First-principles data

NiLaSbH<sub>2</sub> (#194) was studied in DFT-r2SCAN, where its nearest neighbours (Ni–H) equals 1.57 Å, its nearest neighbours (Ni–Sb) equals 2.53 Å and its nearest neighbours (La–H) equals 2.61 Å.
LTO Nd2NiO4 was studied in r²SCAN+U, where its largest spin moment within a sphere without 4f moments equals 1.61 μB, its mean spin splitting in the top 1 eV of filled states equals 0.013 eV, its mean spin splitting in the bottom 1 eV of empty states equals 0.025 eV and its best other order less best altermagnet equals -0.1 meV per magnetic atom.
Th<sub>2</sub>TlK<sub>3</sub>S<sub>6</sub> (#12) was studied in r²SCAN+rVV10, where its electrons per atom (filled shells, K 3p) equals 6.0, its band centre from the valence band top (filled shells, K 3p) equals -13.56 eV, its electrons per atom (filled shells, Tl 6s) equals 1.9, its band centre from the valence band top (filled shells, Tl 6s) equals -3.79 eV, its electrons per atom (filled shells, Tl 6p) equals 1.0 and its electrons per atom (filled shells, Th 6d) equals 2.2.
MgPtZn2 (Fm-3m) was studied in DFT-r2SCAN, where its plasma frequency equals 8.32 eV, its rms Fermi velocity equals 12.1 ×10⁵ m/s and its resistivity times mean free path equals 8.69 ×10⁻¹⁶ Ω m².